First-principles data

Formula  Case  Method  Remark  Reactive adsorption energy relative to the gas-phase molecule (negative = exothermic) [eV]
GaEt3 adsorbed on dried amorphous SiO2, with strained, exposed Si and 1.4 free OH per nm²  coverage 0.69 per nm², reacted: split into GaC4H10 (on O) and C2H5 (on Si), 1 Ga-C bond opened  RPBE-D3//r²SCAN+rVV10  the same calculation in r2SCAN+rVV10 missed its lab check; one small patch, and a learned potential made the glass; the surface is metastable, as it has a lower form; other products may be lower  -3.15
F2 adsorbed on hydroxylated monoclinic HfO2(-111) with 2.3 × 10¹⁴ terminal and 2.3 × 10¹⁴ bridging OH per cm²  coverage 0.76 per nm², reacted: split into 2 × F (on Hf), 1 F-F bond opened  r²SCAN+rVV10  not checked against measurements; other products may be lower  -4.74